{"formula": "CaMgPd2O6", "sg": "Amm2", "xc": "mBEEF", "formation energy [eV per atom]": -1.62}
{"formula": "Ag2RaSiS4", "sg": "I-42m", "xc": "OFR2", "mean electron effective mass [electron masses]": 0.23}